Simulation summary

## amorphous InGaZnO4, O atom (bonded to 1 In and 2 Ga; 3.47 Å from the defect) at interstitial H (charge -1; as H on metal; nearest metals Zn at 1.7 Å, Zn at 1.7 Å, Ga at 2.8 Å, Zn at 3.4 Å and Ga at 3.5 Å)
HSE06 on r²SCAN geometries results
remark: such values missed their lab check; a learned potential made the glass; usually not the lowest form at this charge; includes a lasting rearrangement of the glass
¹⁷O quadrupolar coupling constant C_Q: 5.39 MHz

## amorphous In-Zn oxide (In:Zn = 5:1), O atom (bonded to 3 In and 1 Zn; 3.46 Å from the defect) at an O vacancy holding two H (charge +2; as one H on metal and a hydroxyl; the missing O was bonded to 4 In and 1 Zn; nearest metals Zn at 2.0 Å, In at 2.3 Å, In at 2.6 Å, In at 2.7 Å and In at 2.8 Å)
HSE06 on r²SCAN geometries results
remark: such values missed their lab check; a learned potential made the glass
¹⁷O quadrupolar coupling constant C_Q: -3.41 MHz

## amorphous In-Ga-Zn oxide (In:Ga:Zn = 5:1:3), O atom (bonded to 2 In and 2 Zn; 3.63 Å from the defect) at an O vacancy (charge +2; the missing O was bonded to 3 In and 1 Zn; nearest metals In at 2.3 Å, In at 2.3 Å, Zn at 2.6 Å, In at 2.6 Å and In at 3.7 Å)
LAK on r²SCAN geometries results
remark: such values missed their lab check; a learned potential made the glass
¹⁷O quadrupolar coupling constant C_Q: 2.68 MHz

## amorphous In-Ga-Zn-O (In:Ga:Zn = 1:1:2), O atom (bonded to 4 Zn; 2.91 Å from the defect) at an O vacancy holding two H (charge +2; as one H on metal and a hydroxyl; the missing O was bonded to 2 In and 2 Zn; nearest metals In at 2.0 Å, Zn at 2.5 Å, In at 2.8 Å, Zn at 3.1 Å and Zn at 3.5 Å)
HSE06 on r²SCAN geometries results
remark: such values missed their lab check; a learned potential made the glass; the sign means little, as η is near 1
¹⁷O quadrupolar coupling constant C_Q: 2.52 MHz

## amorphous In-Ga-Zn-O (In:Ga:Zn = 3:1:2), O atom (bonded to 2 In and 2 Zn; 3.14 Å from the defect) at interstitial H (charge +1; as a hydroxyl; nearest metals In at 2.4 Å, In at 2.6 Å, In at 2.8 Å, In at 2.9 Å and In at 3.4 Å)
LAK on r²SCAN geometries results
remark: such values missed their lab check; a learned potential made the glass
¹⁷O quadrupolar coupling constant C_Q: -2.58 MHz

## amorphous In-Ga oxide (In:Ga = 3:1), O atom (bonded to 3 In and 1 Ga; 3.17 Å from the defect) at interstitial H (charge +1; as a hydroxyl; nearest metals In at 2.7 Å, In at 2.8 Å, In at 2.8 Å, In at 3.0 Å and In at 3.0 Å)
r²SCAN results
remark: such values missed their lab check; a learned potential made the glass; includes a lasting rearrangement of the glass
¹⁷O quadrupolar coupling constant C_Q: 2.90 MHz
EFG tensor asymmetry: 0.74

## amorphous Ga-Zn-O with Ga:Zn = 2:1, O atom (bonded to 1 Ga and 2 Zn at 1.80 to 1.93 Å) (the highest in coupling of 3 such), defect-free, melt-quenched sample 2
r²SCAN results
remark: such values missed their lab check; a learned potential made the glass
¹⁷O quadrupolar coupling constant C_Q: 5.84 MHz
EFG tensor asymmetry: 0.10

## amorphous In-Zn-O with In:Zn = 1:3, O atom (bonded to 1 In and 3 Zn at 1.96 to 2.13 Å) (the lower in coupling of 2 such), defect-free, melt-quenched sample 4
r²SCAN results
remark: such values missed their lab check; a learned potential made the glass
¹⁷O quadrupolar coupling constant C_Q: -3.65 MHz
EFG tensor asymmetry: 0.52

## amorphous In-Ga-Zn-O (In:Ga:Zn = 2:1:1), O atom (bonded to 2 In and 2 Ga; 2.57 Å from the defect) at an O vacancy holding one H (charge +1; as H on metal; the missing O was bonded to 2 Ga and 1 Zn; nearest metals Ga at 1.9 Å, Zn at 1.9 Å, Ga at 2.4 Å, Ga at 2.4 Å and Ga at 3.4 Å)
HSE06 on r²SCAN geometries results
remark: such values missed their lab check; a learned potential made the glass
¹⁷O quadrupolar coupling constant C_Q: 1.74 MHz

## amorphous In-Ga-Zn-O (In:Ga:Zn = 1:2:1), O atom (bonded to 2 In and 2 Ga; 2.99 Å from the defect) at interstitial H (charge +1; as a hydroxyl; nearest metals In at 2.5 Å, Ga at 2.5 Å, In at 2.6 Å, Ga at 3.0 Å and Ga at 3.0 Å)
LAK on r²SCAN geometries results
remark: such values missed their lab check; a learned potential made the glass; includes a lasting rearrangement of the glass
¹⁷O quadrupolar coupling constant C_Q: -2.18 MHz

## amorphous In-Ga-Zn-O (In:Ga:Zn = 4:2:3), O atom (bonded to 3 In and 1 Zn; 3.21 Å from the defect) at interstitial H (charge +1; as a hydroxyl; nearest metals In at 2.7 Å, Ga at 2.7 Å, In at 2.8 Å, In at 2.8 Å and Ga at 3.2 Å)
r²SCAN results
remark: such values missed their lab check; a learned potential made the glass
¹⁷O quadrupolar coupling constant C_Q: 2.48 MHz
EFG tensor asymmetry: 0.41